Simulation summary

Within HSEsol+SOC, Sc$_2$HfCu (P4/mmm, tetragonal) is found to have a density of electronic states g(E) within roughly 0.2 eV on either side of the Fermi level of 0.760 states/eV per atom and an average band velocity magnitude at E$_F$ of 3.242 10⁵ m/s.
Within r²SCAN, the (11-20) surface of SrMgZn2Ge2 (P-3m1) (6.4 Å film) is found to have a density of electronic states g(E) within roughly 0.2 eV on either side of the Fermi level of 0.523 states/eV per atom.